| Compound | Case | Functional | Remark | Result |
|---|---|---|---|---|
| clean Cu(111) | reaction Hf(NMe2)4 → C8H23HfN4* + H* (by C-H scission; Hf(NMe2)4 = tetrakis(dimethylamido)hafnium) at a full inhibitor layer of butanoic acid (bound by nPrCOOH → C4H7O2* + ½ H2; 6.1 per nm²), less one molecule per cell,, 1.48 nm² supercell | r2SCAN+rVV10 | an unconfirmed saddle; the inhibitors move aside, over an unknown barrier | Bader charge of the reacting Cu atom at the transition state 0.12 e; Bader charge of the reacting C atom at the transition state 0.52 e; Bader charge of the reacting H atom at the transition state -0.21 e |
| Cu2O(100) slab with 5.6 bridge-bonded OH per nm² (native Cu oxide model) | reaction butanal → butanal* (bound by its C and its O, with one of the surface's OH pulled off it and onto the C), 1.43 nm² supercell | r2SCAN+rVV10 | - | Bader charge of the reacting Cu atom at the transition state 0.55 e; Bader charge of the reacting C atom at the transition state 1.04 e |